Calculated properties

With HISS, we obtain for O vacancy with added F near the amorphous Al$_2$O$_3$/amorphous InGaZn$_4$O$_7$ interface (2.2 angstroms inside the InGaZn$_4$O$_7$ (amorphous) from interface 1) (remark: one site in one model; not checked against measurements) a F binding energy at fixed charge state q = +1 (free-atom reference, positive = bound) of 6.34 eV and a binding energy E$_b$ referenced to an isolated F atom, positive for a bound state, for the Fermi level at the conduction band minimum of amorphous InGaZn$_4$O$_7$ of 5.20 eV.
With HSE06 hybrid DFT, we obtain for O vacancy with added F near the amorphous Al$_2$O$_3$/amorphous InGaZnO$_4$ interface (5.1 angstroms inside the Al$_2$O$_3$ (amorphous) from interface 2) (remark: one site in one model; includes a wider rearrangement of the stack; a lower structure may be missing; not checked against measurements) a F binding energy with E$_F$ at the valence band edge of a-InGaZnO$_4$ (free-atom reference, positive = bound) of 1.79 eV, a dissociation energy for release of a free F atom, E$_F$ at midgap of a-InGaZnO$_4$ of 3.10 eV and a binding energy E$_b$ referenced to an isolated F atom, positive for a bound state, for the Fermi level at the conduction band minimum of amorphous InGaZnO$_4$ of 4.41 eV.
With r2SCAN meta-GGA, we obtain for DB_As + F (As back-bonded to 2 Ga and 1 In) near the Al$_2$O$_3$/In$_{0.5}$Ga$_{0.5}$As(110) interface (0.6 Å into the In$_{0.5}$Ga$_{0.5}$As from interface 1, its upper (110) face against Al$_2$O$_3$) (remark: one site in one model; the defect moves or rebonds away from this site; the site was built around H, so may be tight; a lower structure may be missing; the passivant doesn't stay bonded at the defect; not checked against measurements) a F binding energy at fixed charge state q = 0 (free-atom reference, positive = bound) of 4.80 eV, a F binding energy at fixed charge state q = -1 (free-atom reference, positive = bound) of 4.71 eV, an energy released on binding a free F atom when E$_F$ lies at the top of the In$_{0.5}$Ga$_{0.5}$As valence band of 5.02 eV, a binding energy relative to an isolated F atom with the Fermi level at midgap of In$_{0.5}$Ga$_{0.5}$As (positive = bound) of 5.11 eV and an energy released on binding a free F atom with the Fermi level at the bottom of the In$_{0.5}$Ga$_{0.5}$As conduction band of 5.21 eV.
Calculations on O vacancy with added F near the amorphous HfO$_2$/amorphous InGaZn$_4$O$_7$ interface (2.7 angstroms inside the InGaZn$_4$O$_7$ (amorphous) from interface 1) with HISS (remark: one site in one model; includes a wider rearrangement of the stack; a lower structure may be missing; not checked against measurements) yield a F binding energy with E$_F$ at the valence band edge of a-InGaZn$_4$O$_7$ (free-atom reference, positive = bound) of 1.74 eV, a dissociation energy for release of a free F atom, E$_F$ at midgap of a-InGaZn$_4$O$_7$ of 3.44 eV and a binding energy E$_b$ referenced to an isolated F atom, positive for a bound state, for the Fermi level at the conduction band minimum of amorphous InGaZn$_4$O$_7$ of 5.13 eV.
Calculations on missing O atom with F added, near the boundary of amorphous SiO$_2$ on amorphous InGaZnO$_4$ (model 2) (1.7 angstroms inside the SiO$_2$ (amorphous) from interface 1) with r2SCAN meta-GGA (remark: one site in one model; a nearby site is lower; a lower state of another sort isn't counted; not checked against measurements) yield a binding energy E$_b$ referenced to an isolated F atom, positive for a bound state, for the Fermi level at the conduction band minimum of amorphous InGaZnO$_4$ of 6.24 eV.
Calculations on a Si dangling bond (backed by two Si and one O) with added F near the interface of HfO2 on Si(001) (0.5 Å into the Si from interface 1, the upper (001) face of Si against HfO2) with HISS (remark: one site in one model; the site was built around H, so may be tight; a lower structure may be missing; not checked against measurements) yield a F binding energy at fixed charge state q = 0 (free-atom reference, positive = bound) of 6.22 eV, a F binding energy with respect to the isolated atom, Fermi energy at the valence-band edge of Si (positive if binding is favourable) of 5.80 eV, a fluorine binding energy referenced to the free atom for a Fermi level in the middle of the silicon band gap (positive when bound) of 6.22 eV and a binding energy referenced to a single F atom in vacuum (n-type limit with E$_F$ at the Si CBM, positive for exothermic binding) of 6.18 eV.
Calculations on O vacancy with added F near the amorphous HfO$_2$/amorphous In$_3$GaZn$_2$O$_8$ interface (6.4 angstroms inside the In$_3$GaZn$_2$O$_8$ (amorphous) from interface 1) with HSE06 hybrid DFT (remark: one site in one model; a lower structure may be missing; not checked against measurements) yield a F binding energy with E$_F$ at the valence band edge of a-In$_3$GaZn$_2$O$_8$ (free-atom reference, positive = bound) of 2.04 eV, a dissociation energy for release of a free F atom, E$_F$ at midgap of a-In$_3$GaZn$_2$O$_8$ of 3.17 eV and a binding energy E$_b$ referenced to an isolated F atom, positive for a bound state, for the Fermi level at the conduction band minimum of amorphous In$_3$GaZn$_2$O$_8$ of 4.31 eV.
Calculations on O vacancy with added F near the amorphous HfO$_2$/amorphous InGa$_3$Zn$_2$O$_8$ interface (0.1 angstroms inside the HfO$_2$ (amorphous) from interface 2) with r2SCAN meta-GGA (remark: one site in one model; the defect moves or rebonds away from this site; a lower structure may be missing; not checked against measurements) yield a F binding energy with E$_F$ at the valence band edge of a-InGa$_3$Zn$_2$O$_8$ (free-atom reference, positive = bound) of 2.59 eV, a dissociation energy for release of a free F atom, E$_F$ at midgap of a-InGa$_3$Zn$_2$O$_8$ of 3.45 eV and a binding energy E$_b$ referenced to an isolated F atom, positive for a bound state, for the Fermi level at the conduction band minimum of amorphous InGa$_3$Zn$_2$O$_8$ of 4.30 eV.
With r2SCAN meta-GGA, we obtain for the F-decorated N dangling bond at an Si–N–Si site close to the Si$_4$O$_5$N$_2$-on-Si(001) interface (4.5 angstroms inside the Si$_4$O$_5$N$_2$ (amorphous) from interface 2) (remark: one site in one model; the site was built around H, so may be tight; a lower structure may be missing; not checked against measurements) a F binding energy with respect to the isolated atom, Fermi energy at the valence-band edge of Si (positive if binding is favourable) of 2.29 eV, a fluorine binding energy referenced to the free atom for a Fermi level in the middle of the silicon band gap (positive when bound) of 1.91 eV and a binding energy referenced to a single F atom in vacuum (n-type limit with E$_F$ at the Si CBM, positive for exothermic binding) of 1.53 eV.
Calculations on a C dangling bond (backed by three Si, a C adatom over a second-layer C) with added F near the interface of SiO2 on the polar faces of 4H-SiC (0.4 Å from interface 1 on the amorphous SiO$_2$ side, Si-face (0001) 4H-SiC/SiO$_2$ interface) with r2SCAN meta-GGA (remark: one site in one model; the site was built around H, so may be tight; a lower structure may be missing; not checked against measurements) yield a F binding energy at fixed charge state q = 0 (free-atom reference, positive = bound) of 4.77 eV, a binding energy relative to an isolated F atom (positive if bound) with the Fermi level at the 4H-SiC valence band maximum of 2.77 eV, a binding energy with respect to free atomic fluorine for a mid-gap Fermi level in 4H-SiC (positive means favourable) of 4.07 eV and a binding energy with respect to free atomic fluorine for a Fermi level at the 4H-SiC conduction-band edge (positive means favourable) of 4.77 eV.
Calculations on O vacancy with added F near the amorphous Al$_2$O$_3$/amorphous In$_3$GaZn$_2$O$_8$ interface (2.6 angstroms inside the In$_3$GaZn$_2$O$_8$ (amorphous) from interface 1) with r2SCAN meta-GGA (remark: one site in one model; the defect moves or rebonds away from this site; a lower structure may be missing; not checked against measurements) yield a F binding energy with E$_F$ at the valence band edge of a-In$_3$GaZn$_2$O$_8$ (free-atom reference, positive = bound) of 4.23 eV, a dissociation energy for release of a free F atom, E$_F$ at midgap of a-In$_3$GaZn$_2$O$_8$ of 4.82 eV and a binding energy E$_b$ referenced to an isolated F atom, positive for a bound state, for the Fermi level at the conduction band minimum of amorphous In$_3$GaZn$_2$O$_8$ of 5.41 eV.
With HSE06 hybrid DFT, we obtain for an O vacancy with added F near the interface of amorphous HfO2 on amorphous In2O3 (1.0 Å into the amorphous HfO2 from interface 1) (remark: one site in one model; not checked against measurements) a F binding energy at fixed charge state q = +1 (free-atom reference, positive = bound) of 6.12 eV.
With HSE06 hybrid DFT, we obtain for a Si dangling bond (backed by two Si and one O) with added F near the interface of HfO2/SiO2 on Si(001) (in the silicon layer, 0.5 Å away from interface 4 with SiO$_2$, bottom (001) face) (remark: one site in one model; the site was built around H, so may be tight; a lower structure may be missing; not checked against measurements) a F binding energy at fixed charge state q = 0 (free-atom reference, positive = bound) of 6.23 eV, a F binding energy with respect to the isolated atom, Fermi energy at the valence-band edge of Si (positive if binding is favourable) of 5.98 eV, a fluorine binding energy referenced to the free atom for a Fermi level in the middle of the silicon band gap (positive when bound) of 6.23 eV and a binding energy referenced to a single F atom in vacuum (n-type limit with E$_F$ at the Si CBM, positive for exothermic binding) of 6.19 eV.
Calculations on the fluorine-decorated oxygen vacancy close to the a-Al$_2$O$_3$/bixbyite-In$_2$O$_3$(001) interface (7.3 Å past interface 1 into the bixbyite In$_2$O$_3$) with r2SCAN meta-GGA (remark: one site in one model; not checked against measurements) yield a F binding energy at fixed charge state q = +1 (free-atom reference, positive = bound) of 6.05 eV, a F binding energy (relative to the isolated atom, positive means bound) with the electron chemical potential at the VBM of In$_2$O$_3$ (bixbyite) of 4.16 eV, a F binding energy E$_b$ (free-atom reference, positive if bound, E$_F$ at bixbyite In$_2$O$_3$ midgap) of 4.99 eV and a F binding energy relative to the gas-phase atom (positive when bound, electron chemical potential at the CBM of bixbyite In$_2$O$_3$) of 5.82 eV.
With HISS, we obtain for a near-interface C dangling bond (three C–Si back bonds) in Al$_2$O$_3$/4H-SiC(0001) after F addition (interface 2 (Al$_2$O$_3$ on the carbon face, (000$\bar{1}$), of 4H-SiC), 1.0 Å into the 4H-SiC) (remark: one site in one model; the site was built around H, so may be tight; a lower structure may be missing; not checked against measurements) a F binding energy at fixed charge state q = 0 (free-atom reference, positive = bound) of 4.15 eV, a binding energy relative to an isolated F atom (positive if bound) with the Fermi level at the 4H-SiC valence band maximum of 4.15 eV, a binding energy with respect to free atomic fluorine for a mid-gap Fermi level in 4H-SiC (positive means favourable) of 5.09 eV and a binding energy with respect to free atomic fluorine for a Fermi level at the 4H-SiC conduction-band edge (positive means favourable) of 6.93 eV.
With HISS, we obtain for an N dangling bond (backed by two Si) with added F near the interface of nitrided SiO2 on Si(001) (2.0 angstroms inside the SiO$_2$ (amorphous) from interface 2) (remark: one site in one model; the site was built around H, so may be tight; a lower structure may be missing; not checked against measurements) a F binding energy at fixed charge state q = 0 (free-atom reference, positive = bound) of 2.61 eV, a F binding energy with respect to the isolated atom, Fermi energy at the valence-band edge of Si (positive if binding is favourable) of 2.61 eV, a fluorine binding energy referenced to the free atom for a Fermi level in the middle of the silicon band gap (positive when bound) of 1.96 eV and a binding energy referenced to a single F atom in vacuum (n-type limit with E$_F$ at the Si CBM, positive for exothermic binding) of 1.26 eV.
With r2SCAN meta-GGA, we obtain for O vacancy with added F near the amorphous HfO$_2$/amorphous InGaZnO$_4$ interface (0.8 angstroms inside the InGaZnO$_4$ (amorphous) from interface 1) (remark: one site in one model; includes a wider rearrangement of the stack; not checked against measurements) a F binding energy at fixed charge state q = +1 (free-atom reference, positive = bound) of 6.23 eV.
Calculations on a Ge dangling bond (backed by three Ge) with added F near the interface of nitrided GeO2 on Ge(001) (at a depth of 0.9 Å in the Ge from interface 1) with HSE06 hybrid DFT (remark: one site in one model; the site was built around H, so may be tight; a lower structure may be missing; not checked against measurements) yield a F binding energy at fixed charge state q = 0 (free-atom reference, positive = bound) of 4.24 eV, a F binding energy with respect to the isolated atom, Fermi energy at the valence-band edge of Ge (positive if binding is favourable) of 4.24 eV, a fluorine binding energy referenced to the free atom for a Fermi level in the middle of the germanium band gap (positive when bound) of 3.92 eV and a binding energy referenced to a single F atom in vacuum (n-type limit with E$_F$ at the Ge CBM, positive for exothermic binding) of 3.58 eV.